Simulation summary

| Compound | Symmetry | Theory | Result |
|---|---|---|---|
| Cr₅Te₂Se₆ | C2/m | r²SCAN | sizes of spin moments (with spin-orbit coupling, Te) 0.22 μB; sizes of spin moments (with spin-orbit coupling, Se) 0.18 μB; net spin moment (with spin-orbit coupling) 14.18 μB per formula unit |
| K₆BrF₅ | C2/m | r2SCAN shifted to the HSE06 gap | refractive index at long wavelengths 1.45; electronic permittivity 2.11; refractive index at 589 nm 1.46; birefringence at long wavelengths 0.002; birefringence at 589 nm 0.003; Abbe number 65 |
| Sc3RhAu2 | P4/mmm | r²SCAN | unscreened plasma energy of free electrons 5.42 eV; least unscreened plasma energy over polarisations 4.48 eV; lowest plasmon 12.09 eV; plasmonic quality −ε1/ε2 at 633 nm 0.61; sunlight absorbed by an opaque piece 40 %; daylight through a 10 nm film 56 % |
| YMg2Zn | F-43m | r²SCAN | mean Bader charge (Y) 1.18 e; mean Bader charge (Mg) 0.53 e; mean Bader charge (Zn) -2.24 e |
| C₉H₃F₅O₂ | P1̄ | r2SCAN+rVV10 | energy above hull 306 meV/atom; cohesive energy 5.26 eV/atom; density 2.02 g/cm³ |
| LaMgGa | P6̄2m | r²SCAN | reflectance (450 nm) 62 %; reflectance (550 nm) 63 %; reflectance (633 nm) 63 %; reflectance (650 nm) 63 % |
| IrAuZn | P4/nmm | r²SCAN | nearest neighbours (Ir–Ir) 2.67 Å; nearest neighbours (Ir–Zn) 2.68 Å; nearest neighbours (Au–Au) 2.77 Å |
| Ag₃Co₂Cl₈ | C2/m | r2SCAN+U | nearest neighbours (Co–Cl) 2.27 Å; nearest neighbours (Ag–Cl) 2.53 Å |
| Ba₃SbO | Pm3̄m | r2SCAN+rVV10 | unscreened plasma energy of free electrons 3.49 eV; lowest plasmon 1.58 eV; width of clear window above plasmon 0.00 eV; sunlight absorbed by an opaque piece 61 %; daylight through a 10 nm film 74 %; mean interband ε2 from 800 to 2500 nm 7.2 |
| YF₃ | P6₃/m | r²SCAN | hole mass (in the ab plane) 3.7 m_e; hole mass (along c) 4.1 m_e |
| Y3Ni2Al9 | Immm | r²SCAN | resistivity times mean free path along worst axis 35.1 ×10⁻¹⁶ Ω m² |
| Ta3W4 | I4/mmm | r²SCAN | calculated band gap 0.0 eV |